Crystal & Case & Functional & Remark & Result \\
\hline
reaction N2H4* → 2 NH2* on Ru(10-15) precovered with 1.2 chd per nm² & 1.69 nm² cell, chd: 1,3-cyclohexadiene & rev-vdW-DF2 & this method missed its lab check on clean surfaces' barriers; any barrier to entering the layer is left out & E_TS − E(gas-phase reactant) -1.40 eV \\
reaction Mo((CH3)3CN)2Cl2* → Mo(CH3C(CH2)(CH3)N)((CH3)3CN)Cl2* + H* on Mo(110) precovered with 3.4 C2H5 per nm² & 1.75 nm² surface supercell & optB88-vdW//rev-vdW-DF2 & the same calculation in rev-vdW-DF2 missed its lab check on clean surfaces' barriers & E_TS − E(gas-phase reactant) -3.36 eV; ΔE_TS relative to the clean surface (gas-phase reference for both) 1.37 eV \\